(111) face of copper with one hydrogen atom incorporated substitutionally in its first atomic layer, H sits at the side of the vacancy, whose formation is included; rev-vdW-DF2 (remark: metastable, as the impurity lies lower away from the site); height of H relative to the top atomic plane of the clean surface: -1.09 Å; distance of H from the ideal lattice position: 1.09 Å; nearest-neighbor H–Cu distance: 1.73 Å; Bader charge on H: -0.19 e; largest host-lattice atomic displacement u_max: 0.05 Å
transition state of hydrogen in-diffusion at the silicon-terminated IrSi(011) surface, axes b < a < c, the most weakly bound atom of an adsorbed layer of 10.2 H atoms/nm² (8 per cell), with the others left on the surface, between its most stable site up to 2.15 Å deep and that 2.15 to 4.3 Å deep; rev-vdW-DF2 (remark: a whole plane shifted sideways, so it may depend on the slab's size); height of H relative to the top atomic plane of the clean surface: -3.74 Å; nearest-neighbor H–Si distance: 1.71 Å; nearest-neighbor H–Ir distance: 1.71 Å; distance from H to its nearest H neighbor in the adlayer: 4.63 Å; Bader charge on H: -0.32 e